Formula & Symmetry & Method & Remark & Density [g/cm³] & measured \\
\hline
rhombohedral Zr$_{2}$WCo$_{3}$ & #166 & DFT (r2SCAN) & - & 9.97 & - \\
monoclinic C$_{6}$H$_{8}$CuIN$_{2}$ & #14 & r2SCAN+rVV10 & elastically unstable & 2.47 & - \\
orthorhombic Sr$_{6}$MgCu & #38 & DFT (r2SCAN) & - & 2.77 & - \\
tetragonal Na$_{3}$Hg$_{2}$ & #136 & DFT (r2SCAN) & - & 5.77 & density = 5.66 g/cm³ (Na3Hg2 type, X-ray density from lattice parameters) \\
LaAgGe2S6 & C2/c & DFT (r2SCAN) & elastically unstable & 4.02 & - \\
FeNiRh4Ga2 & P4/mmm & DFT (r2SCAN) & - & 10.5 & - \\
FeRh2S4 & Fd-3m & DFT (r2SCAN) & - & 5.35 & - \\
orthorhombic C$_{6}$H$_{6}$CuN$_{5}$ & #59 & r2SCAN+rVV10 & elastically unstable & 1.70 & - \\
cubic TiCu$_{4}$Sn & #216 & DFT (r2SCAN) & - & 8.30 & - \\
monoclinic Cs$_{3}$Mn$_{4}$P$_{12}$O$_{36}$ & #8 & r2SCAN+U & - & 3.20 & - \\
CsCl-type CeHg & - & DFT (r2SCAN) & - & 9.87 & - \\
tetragonal CuPd$_{2}$F$_{6}$ & #136 & DFT (r2SCAN) & - & 5.54 & - \\
orthorhombic NiCo$_{2}$O$_{6}$ & #64 & r2SCAN+U+rVV10 & elastically unstable & 5.06 & - \\
tetragonal BaAgPS$_{4}$ & #82 & r2SCAN+rVV10 & - & 3.42 & - \\
Ga5Sn & Cmmm & DFT (r2SCAN) & - & 6.56 & - \\
tetragonal La$_{2}$Rh$_{4}$Sb$_{3}$Te & #115 & DFT (r2SCAN) & - & 8.93 & - \\
trigonal MgHgTe$_{2}$ & #156 & r2SCAN+rVV10 & elastically unstable & 6.48 & - \\
monoclinic Ba$_{2}$YZrO$_{6}$ & #12 & DFT (r2SCAN) & - & 5.75 & - \\
monoclinic Sr$_{2}$NbVO$_{6}$ & #12 & r2SCAN+U & - & 5.54 & - \\
rhombohedral Sr$_{2}$FeRhO$_{6}$ & #148 & r2SCAN+U & - & 5.92 & - \\
6H-perovskite Ba$_{3}$CaSb$_{2}$O$_{9}$ & - & DFT (r2SCAN) & - & 5.98 & - \\
tetragonal Pb$_{2}$ZrTiO$_{6}$ & #99 & DFT (r2SCAN) & - & 7.88 & - \\
tetragonal UPb & #141 & DFT (r2SCAN) & - & 12.6 & density = 13.27 g/cm³ (tetragonal, related to α-ThSi2, X-ray density, X-ray powder diffraction) \\
orthorhombic La$_{7}$In$_{3}$N$_{2}$ & #65 & DFT (r2SCAN) & - & 6.74 & - \\